First-principles data

Mn2Al (Fmmm, No. 69) was studied in DFT (PBEsol), where its D(E) averaged from about 0.4 eV below to about 0.4 eV above E_F equals 0.798 states/eV per atom. Within r2SCAN meta-GGA, Y2IrAuC (P4/mmm, No. 123) is found to have a D(E) averaged from about 0.4 eV below to about 0.4 eV above E_F of 0.325 states/eV per atom. Ti4MoPt (P4/mmm, No. 123) was studied in vdW-DF3-opt2, where its D(E) averaged from about 0.4 eV below to about 0.4 eV above E_F equals 1.232 states/eV per atom. Sn2PbGeSe8 (P2/m, No. 10) ([100], [010] shear strain component = +3%) was studied in rev-vdW-DF2, where its D(E) averaged from about 0.4 eV below to about 0.4 eV above E_F equals 0.550 states/eV per atom. Within PBEsol+D3, Ga2SbBi (I-42d) is found to have a D(E) averaged from about 0.4 eV below to about 0.4 eV above E_F of 0.070 states/eV per atom. Within HSE06 hybrid DFT, Au3CoNi2O6 (C2/m, No. 12) (remark: not the ground state) is found to have a D(E) averaged from about 0.4 eV below to about 0.4 eV above E_F of 0.260 states/eV per atom, an electron spin polarization in an energy window around E_F of 49.96 % and a maximum atom-resolved spin moment of 1.652 Bohr magnetons. ordered Mg1.75Zn0.25Sn (P-43m, No. 215) was studied in HLE17, where its D(E) averaged from about 0.4 eV below to about 0.4 eV above E_F equals 0.133 states/eV per atom. Within HISS, TaPd3Si2 (P4/mmm, No. 123) is found to have a D(E) averaged from about 0.4 eV below to about 0.4 eV above E_F of 0.447 states/eV per atom. Within DFT (PBEsol), pyrite-type OsO2 is found to have a D(E) averaged from about 0.4 eV below to about 0.4 eV above E_F of 0.524 states/eV per atom, a Voigt–Reuss–Hill shear modulus of 163.3 GPa, a VRH Young's modulus of 423.5 GPa, an elastic stiffness c11 of 520.5 GPa, an elastic stiffness c12 of 259.5 GPa and an elastic stiffness c44 of 189.8 GPa. Within HSE06 hybrid DFT, Ta2VPd9 (P-3m1, No. 164) is found to have a D(E) averaged from about 0.4 eV below to about 0.4 eV above E_F of 0.531 states/eV per atom, an electron spin polarization in an energy window around E_F of 35.23 %, a maximum atom-resolved spin moment of 2.616 Bohr magnetons and an energy relative to the composition-weighted average of VPd3 and TaPd3 in their Pm-3m forms of -124.7 meV per atom. InGa5P3Bi3 (P3m1, No. 156) was studied in WC, where its D(E) averaged from about 0.4 eV below to about 0.4 eV above E_F equals 0.183 states/eV per atom. Within mBEEF, Pt9AlGa2 (P-3m1, No. 164) is found to have a D(E) averaged from about 0.4 eV below to about 0.4 eV above E_F of 0.504 states/eV per atom and an energy relative to the composition-weighted average of Pt3Al and Pt3Ga in their Pm-3m forms of 1.167 meV per atom. Pt4AgCu5 (Pmmm, No. 47) was studied in HSE06 hybrid DFT, where its D(E) averaged from about 0.4 eV below to about 0.4 eV above E_F equals 0.393 states/eV per atom. Within AM05, FeIr3 (P4/mmm, No. 123) (biaxially strained by +1.2% in the (110) plane) is found to have a D(E) averaged from about 0.4 eV below to about 0.4 eV above E_F of 1.114 states/eV per atom and a maximum atom-resolved spin moment of 2.388 Bohr magnetons. NbVNi2 (Imma, No. 74) was studied in HSE03, where its D(E) averaged from about 0.4 eV below to about 0.4 eV above E_F equals 0.610 states/eV per atom, its Voigt–Reuss–Hill shear modulus equals 70.28 GPa, its VRH Young's modulus equals 189.9 GPa, its frequency of the highest optical mode at Γ in the computed cell equals 289.0 cm^-1, its energy relative to the composition-weighted average of NbNi and VNi in their P4/nmm forms equals 40.89 meV per atom and its ν_H equals 0.351. MoW2Co (Ama2, No. 40) was studied in DFT (PBEsol), where its D(E) averaged from about 0.4 eV below to about 0.4 eV above E_F equals 1.113 states/eV per atom, its electron spin polarization in an energy window around E_F equals -12.57 %, its Voigt–Reuss–Hill shear modulus equals 135.4 GPa, its VRH Young's modulus equals 351.6 GPa, its frequency of the highest optical mode at Γ in the computed cell equals 311.1 cm^-1 and its maximum atom-resolved spin moment equals 0.889 Bohr magnetons.